compound  system  method  remark  thermodynamic threshold energy at 0 K [eV]
gas-phase dissociative ionization e⁻ + ZnCl(OiPr) → ZnCl + OiPr⁺ (rearranged) + 2 e⁻  -  ωB97M-V//ωB97X-D3(BJ)  not checked against measurements; unsure, as CCSD(T) disagrees  9.14
gas-phase ion-pair formation e⁻ + MoCl4(NMe2) → MoCl4⁻ + NMe2⁺ + e⁻  -  ωB97M-V//ωB97X-D3(BJ)  not checked against measurements; a ground state's spin is unsure; the ion is taken intact, though it has a lower isomer  7.53
the gas-phase dissociative electron attachment e⁻ + WO2(OEt)2 → WO(OEt)2 + O⁻  -  ωB97M-V//ωB97X-D3(BJ)  not checked against measurements  5.28
gas-phase dissociative ionization e⁻ + Ge(OMe)3 → Ge(OMe)2 + OCH3⁺ (rearranged) + 2 e⁻  -  B2GP-PLYP-D3(BJ)//ωB97X-D3(BJ)  not checked against measurements  8.70
the gas-phase dissociative electron attachment e⁻ + tBu-amd → (CH3)2CNC(CH3)NC(CH3)3⁻ + CH3  parent molecule: the neutral radical of the N,N'-di-tert-butylacetamidinato ligand  r²SCAN-D4//ωB97X-D3(BJ)  not checked against measurements  0.67
the gas-phase dissociative ionization e⁻ + LuMe3 → LuMe2 + CH3⁺ + 2 e⁻  -  B2GP-PLYP-D3(BJ)//ωB97X-D3(BJ)  not checked against measurements  12.51
gas-phase ion-pair formation e⁻ + BH2(vinyl) → BH(vinyl)⁺ + H⁻ + e⁻  -  ωB97M-V//ωB97X-D3(BJ)  not checked against measurements  10.50
the gas-phase dissociative ionization e⁻ + EtCOOH → CH2C(O)OH + CH3⁺ + 2 e⁻  parent molecule: propionic acid  PBE0-D3(BJ)//ωB97X-D3(BJ)  -  13.57
gas-phase dissociative ionization e⁻ + Zr(MeCp)2Me → Zr(MeCp)Me⁺ + MeCp + 2 e⁻  -  PBE0-D3(BJ)//ωB97X-D3(BJ)  not checked against measurements  10.17
the gas-phase dissociative electron attachment e⁻ + Mo(Me-amd)2 → Mo(Me-amd)⁻ + Me-amd  Me-amd: N,N'-dimethylacetamidinato  ωB97M-V//ωB97X-D3(BJ)  not checked against measurements; a ground state's spin is unsure  4.38
the gas-phase dissociative ionization e⁻ + RhF5 → RhF4 + F⁺ + 2 e⁻  -  B2GP-PLYP-D3(BJ)//ωB97X-D3(BJ)  not checked against measurements  18.86
gas-phase ion-pair formation e⁻ + InCl(NMe3) → In(NMe3)⁺ + Cl⁻ + e⁻  -  PBE0-D3(BJ)//ωB97X-D3(BJ)  not checked against measurements  5.79